Simulation summary

compound, space group, case, theory, remark, result
CdIn4P4S, R3m, -, DFT-HSE06, -, "minimum direct CB1–CB2 splitting near the CBM (HSE06, up to 5 eV) 0.66 eV"
AgCd2GaTe4, I-42m, -, DFT-HSE06, -, "minimum direct CB1–CB2 splitting near the CBM (HSE06, up to 5 eV) 1.47 eV"
Ba2GeAs2, P2_1/c, -, DFT-HSE06, -, "minimum direct CB1–CB2 splitting near the CBM (HSE06, up to 5 eV) 0.16 eV"
MgZn2Se3, Cc, -, DFT-HSE06, -, "minimum direct CB1–CB2 splitting near the CBM (HSE06, up to 5 eV) 1.21 eV"
monoclinic InNbO4, -, -, DFT-HSE06, -, "minimum direct CB1–CB2 splitting near the CBM (HSE06, up to 5 eV) 0.10 eV"
Mg2Al2S5, P-3m1, -, DFT-HSE06, -, "minimum direct CB1–CB2 splitting near the CBM (HSE06, up to 5 eV) 0.01 eV"
BaAg2SnS4, I222, -, DFT-HSE06, -, "minimum direct CB1–CB2 splitting near the CBM (HSE06, up to 5 eV) 1.58 eV"
K6Ti2O7, P21/c, carriers: electrons, DFT-HSE06, -, "minimum direct CB1–CB2 splitting near the CBM (HSE06, up to 5 eV) 1.16 eV"
HgGa4As4S, R3m, -, DFT-HSE06, -, "minimum direct CB1–CB2 splitting near the CBM (HSE06, up to 5 eV) 0.59 eV"
SnS2, Fd-3m, -, DFT-HSE06, -, "minimum direct CB1–CB2 splitting near the CBM (HSE06, up to 5 eV) 0.01 eV; HSE06 mean effective mass m* of the heavier charge carrier 0.82 m₀"
Ag2CrCl6, P-1, -, DFT-HSE06, without spin-orbit coupling, "minimum direct CB1–CB2 splitting near the CBM (HSE06, up to 5 eV) 2.48 eV; mean intralayer effective mass of electrons with the HSE06 hybrid functional 2.43 m₀"
BeCdGe2As4, I-4, -, DFT-HSE06, -, "minimum direct CB1–CB2 splitting near the CBM (HSE06, up to 5 eV) 0.66 eV"